reaction IrF2* + H* → IrF* + HF* on Si-terminated IrSi(011) (axes b < a < c) precovered with 10.2 F per nm², in-plane cell area 1.57 nm² by harmonic transition-state theory on r2SCAN+rVV10//rev-vdW-DF2 (remark: the same calculation in rev-vdW-DF2 missed its lab check on clean surfaces' barriers; the surface itself rearranges; the layer rearranges into a lower form than its reference; an adsorbed state may be short-lived; the layer has a lower arrangement that the search missed; the search may have missed a lower arrangement of the layer; may include a further rebuilding of the surface) -> log10 of the forward rate constant in s⁻¹ (200 °C, per site at unit coverages) 4.3, log10 of the forward rate constant in s⁻¹ (300 °C, per site at unit coverages) 6.2, log10 of the forward rate constant in s⁻¹ (400 °C, per site at unit coverages) 7.5
amorphous oxide of Ga and Zn in the atomic ratio 2:1, Ga atom (neighbours O at 1.79, 1.90, 1.90 and 1.94 Å; nearest metal Ga at 3.09 Å; 4.75 Å from the defect) at an O vacancy (charge +1; the missing O was bonded to 2 Ga and 1 Zn; nearest metals Ga at 1.7 Å, Ga at 1.7 Å, Zn at 2.1 Å, Zn at 3.6 Å and Zn at 3.8 Å) by DFT-r2SCAN (remark: a learned potential made the glass; this form is never the stable one in HSE06) -> net s spin on the atom (in its PAW sphere) 0.001 electrons, net p spin on the atom (in its PAW sphere) 0.002 electrons, net d spin on the atom (in its PAW sphere) 0.000 electrons
second intermediate in the aqueous cleavage of the Si-Si bond of Si(OH)3-Si(GeH3)3 (a cluster model of SiGe) by HF, 3 further explicit waters, etchant at 1 mol/L, associative path; at this point: with the bond broken and a new group on the center by ωB97M-V/SMD//B3LYP-D4 -> intrinsic atomic orbital charge on the central Si 2.02 e, intrinsic atomic orbital charge on the leaving Si -0.41 e, Si-F Wiberg bond order (new bond) 0.63
short-circuited metal-insulator-metal stack (metal: Ir(111), insulator: wurtzite Al₀.₈₆Sc₀.₁₄N(0001)), MFM stack with abrupt interfaces, single-domain FE of 8 cation layers, lower-fraction cation in ordered zigzag chains, FCC iridium strained to the FE lattice by PBEsol on r2SCAN+rVV10 geometries (remark: not checked against measurements) -> out-of-plane electric field in the film (negative if it opposes the polarization) 1.7 MV/cm
aqueous-phase conversion of [Y(H₂O)₈]³⁺ to [Y(C₂H₆O₇P₂)(H₂O)₇]⁺ by uptake of C₂H₆O₇P₂²⁻ and loss of H₂O, ligand, in any protonation state: 1-hydroxyethane-1,1-diphosphonate by r2SCAN-D4/SMD//B3LYP-D4 with no outer waters (remark: the same calculation in ωB97M-V/SMD missed its lab check; the method's mean absolute error on like measurements is 10.1 log units) -> log10 of the binding constant at 25 °C 15.2
amorphous oxide of Ga and Zn in the atomic ratio 5:1, O atom (bonded to 3 Ga and 1 Zn; to 3 Ga without the defect; 3.50 Å from the defect) at an O vacancy holding one H (charge +1; as H on metal; the missing O was bonded to 3 Ga; nearest metals Ga at 1.6 Å, Ga at 2.0 Å, Ga at 3.0 Å, Ga at 3.1 Å and Zn at 3.3 Å) by DFT-r2SCAN (remark: such values missed their lab check; a learned potential made the glass; includes a lasting rearrangement of the glass) -> quadrupole coupling C_Q of ¹⁷O 3.94 MHz, field-gradient asymmetry η 0.53
rutile TiO2 with 1 Ga for Ti and 1 V for Ti in 16 formula units, lowest arrangement found, stress-free, space group Cm, the ideal rutile cell's axes a ≤ b, single domain at 0 K and fixed strain by DFT (LDA) (remark: the same calculation in r2SCAN+rVV10 missed its lab check; the cell is polar, so this may be a frozen ferroelectric's response; undoped rutile TiO2 comes out much too soft) -> lowest principal static permittivity 115, middle principal static permittivity 166, highest principal static permittivity 178
initially bare hexagonal La2O3(0001), after replacing 3.3 O per nm² by 2 Cl each, reaction O(surface) + 2 HCl(g) → 2 Cl(surface) + H2O(g), 1.20 nm² cell by r2SCAN+rVV10 (remark: not checked against measurements; a rebuilt layer, which a real surface needn't reach) -> mean reaction energy (from zero up to this coverage) -3.05 eV, mean reaction energy (from 1.7 per nm² up to this coverage) -3.40 eV
amorphous HfO₂ with 6.7 F atoms/nm², surface Hf atom (bonded to 6 O, and to F of the adsorbate; 4.0 Å below the adsorbate-free surface's top heavy atom) beside reacted ClF3 (split into ClF2 (on Hf) and F (on Hf)), coverage 0.84 × 10¹⁴ cm⁻² by r2SCAN ΔSCF on r2SCAN+rVV10 geometries (remark: its lab check passed, but had no case like this; one small patch, and a learned potential made the glass; the surface is metastable, as it has a lower form; its calibration, in a metal, may not carry over; other products may be lower; less sure for a transition metal in a compound) -> core-level Hf 4f7/2 binding energy (from the vacuum level of the adsorbate-free surface, calibrated to one measured line) 21.89 eV
a free-standing (010) film of 6 cation layers cut from polar orthorhombic (Pca21) Hf0.5Zr0.5O2, polar axis c, Hf and Zr in alternate planes, 2×1 cell, bare, doped with 2 La for Hf and 1 O vacancy per 53 Å² cell, dopants in the middle layers by r2SCAN+rVV10 (remark: not checked against measurements; the doped film is only metastable) -> mean effective coordination number of La 7.55, mean bond length of La 2.423 Å, mean Bader charge of La 2.15 e, shortest distance from La to La 4.83 Å, shortest distance from La to O vacancy 2.09 Å, mean change in the bond vectors far from the dopants 0.06 Å
4H-SiC [P63mc], Cl on C's site next to Ga on Si's site, 4H polytype, charge -2, C1 symmetry, atom: the defect's Cl, with 3 Si and 1 Ga as neighbours by DFT-r2SCAN -> on-site force constant (stiffest axis, with all other atoms held) 13.8 eV/Å², on-site force constant (middle axis, with all other atoms held) 11.0 eV/Å², on-site force constant (softest axis, with all other atoms held) 7.17 eV/Å²
β-Si3N4(0001) with 6.0 NH2 and 6.0 NH per nm², band of the rock of CH3 bonded to C (mixed with the skeletal bend at Mo bonded to four N; the 4th highest in wavenumber of 4 such; one mode per cell) at the reacting site after the step N-H* + Mo(NtBu)2(NMe2)2 → N-Mo(NtBu)2(NMe2)* + HNMe2, 1.5 nm² cell by DFT-PBEsol (remark: such values missed their lab check in r2SCAN+rVV10; the product may have lower forms; less sure, as it couples to atoms that were held) -> harmonic wavenumber 297 cm-1
hydroxylated α-Al₂O₃(0001) slab bearing 15.3 bridging OH per square nanometer of surface, band of the antisymmetric C-H stretch of CH3 bonded to Si (6 modes per cell) at the reacting site before the step O-SiMe3* + AlMe3 → O-AlMe2* + SiMe4 (earlier: SiMe3(NMe2) binds at O-H and loses NMe2 as HNMe2), in-plane cell area of 1.4 nm² by DFT-PBEsol (remark: such values missed their lab check in r2SCAN+rVV10) -> harmonic wavenumber (intensity-weighted mean) 3024 cm-1
MoBr₄ adsorbed on the Si-terminated Mo₃Si(110) surface pre-covered by 5.9 I nm⁻², in-plane cell area 1.35 nm² by rev-vdW-DF2 (remark: this method missed its lab check on clean surfaces; an adsorbed state may be short-lived; it may split as it lands; it binds differently on the clean surface) -> change in adsorption energy from the clean surface (positive if weaker) 3.19 eV
O2 Si1 [No. 92], α-cristobalite, uniaxial tension along [110], other stresses relaxed by DFT-r2SCAN (remark: past the first instability in r2SCAN) -> transverse strain (along [001], at 14.7% tensile strain) 3.5 %
gaseous Cr(OAc)3⁺, triplet, cation of: tris(acetato)chromium by ωB97X-D3(BJ) -> shortest Cr-O distance (center to ligand) 1.853 Å, longest Cr-O distance (center to ligand) 2.002 Å, smallest O-Cr-O angle 67 degrees, largest O-Cr-O angle 164 degrees
aqueous cleavage of the Ti-N bond of Ti(OH)3-NHTi(OH)3 (a cluster model of the oxidised surface of a nitride of Ti) by oxalic acid, plus 3 explicit H2O, etchant conc. 1 M, route beginning with attachment of the incoming group to the metal by r2SCAN-D4/SMD//B3LYP-D4 (remark: this method missed its lab check; includes the metal's uptake of water; the metal may hold too few waters; forms with a further bridge, which can be much lower, were left out) -> Gibbs energy of the reactant complex relative to the separated reactants (25 °C) -60.9 kJ/mol, Gibbs energy of the first transition state relative to the separated reactants (Ti-O forms, 25 °C) -39.2 kJ/mol, Gibbs energy of the first intermediate relative to the separated reactants (with the bond whole and a new group other than water on the metal, 25 °C) -65.4 kJ/mol, Gibbs energy of the second transition state relative to the separated reactants (Ti-O forms, 25 °C) -31.6 kJ/mol, Gibbs energy of the third transition state relative to the separated reactants (Ti-N breaks, 25 °C) -72.2 kJ/mol
amorphous In-Ga oxide (In:Ga = 2:1), Ga atom (with a share of the trapped electrons; neighbours O at 1.90, 1.97 and 1.97 Å; nearest metal In at 3.06 Å; 1.5 Å from the defect) at an O vacancy (charge 0; the missing O was bonded to 2 In and 1 Ga; nearest metals Ga at 1.5 Å, In at 1.9 Å, In at 2.4 Å, In at 3.2 Å and Ga at 3.3 Å) by DFT-r2SCAN (remark: a learned potential made the glass) -> gain of s electrons in the atom's sphere (relative to the same atom without the defect) 0.10
amorphous oxide with a metal composition of In:Ga:Zn = 5:1:3, O atom (neighbours Zn at 1.99 Å (which has 3 O), In at 2.13 Å (5 O), In at 2.25 Å (6 O), In at 2.41 Å (5 O); 2.51 Å from the defect) at an O vacancy (charge 0; the missing O was bonded to 2 In and 2 Zn; nearest metals Zn at 1.6 Å, Zn at 1.7 Å, In at 2.0 Å, In at 2.3 Å and Ga at 3.3 Å) by LAK on r2SCAN geometries (remark: such values missed their lab check; a learned potential made the glass; the structure isn't a minimum in HSE06) -> quadrupole coupling C_Q of ¹⁷O 5.13 MHz, field-gradient asymmetry η 0.28
perovskite KTaO₃:Nb (6 Nb_Ta per 8 f.u.), unstressed Cm phase, single quasi-random configuration, pseudocubic frame with a ≤ b ≤ c by PBEsol on r2SCAN+rVV10 geometries (remark: not checked against measurements; one mode may be slightly unstable) -> mean Born effective charge of Ta along a 8.64 e, mean Born effective charge of Ta along b 8.64 e, mean Born effective charge of Ta along c 8.36 e, mean Born effective charge of O along a -3.16 e, mean Born effective charge of O along b -3.16 e, mean Born effective charge of O along c -3.09 e
glassy Y₂O₃, one He atom, at one cell's bottleneck, in a ring of 3 Y and 3 O atoms, centred 1.92 Å from the nearest atom of the undisturbed glass, closest contact He to O 2.08 Å by PBE0-D3(BJ) on r2SCAN+rVV10 geometries (remark: not checked against measurements; a learned potential made the glass; bonds of the glass change) -> barrier to permeation (highest point of the easiest path through the glass, relative to the free gas) 1.30 eV, barrier to diffusion (highest point of the easiest path through the glass, relative to the lowest site) 0.89 eV
Ir(hfac)(CO)₂/H₂ thermal ALD process for Ir on Ir(100), doses: 10 Pa for 2 s then 100 Pa for 10 s, with 5 s purges, hfac: hexafluoroacetylacetonate by a mean-field microkinetic model on rev-vdW-DF2 (worse than guessing on published processes) (remark: this model missed its lab check; the model has no sink for the precursor's carbon, so any that stays limits growth; the precursor may go on decomposing, so the real window may end far lower; the film may be impure) -> lowest temperature of the ALD window (scanned from 50 to 400 °C) 250 °C
one adsorbed Nb atom on the bare (101̄0) surface of AlN, unreacted with the surface by r2SCAN+rVV10 (remark: this method missed its lab check) -> binding energy against the free atom (positive if bound) 3.73 eV
substrate-free 1L 2H-WSe₂ containing an intralayer Ru interstitial by r2SCAN+rVV10 (remark: the same atoms are lower as another defect; such values missed their lab check) -> transition level above valence band (+1/0) 0.05 eV, transition level below conduction band (+1/0) 1.65 eV, transition level relative to the vacuum level (+1/0) -5.29 eV, transition level above valence band (0/-1) 1.16 eV, transition level below conduction band (0/-1) 0.54 eV, transition level relative to the vacuum level (0/-1) -4.19 eV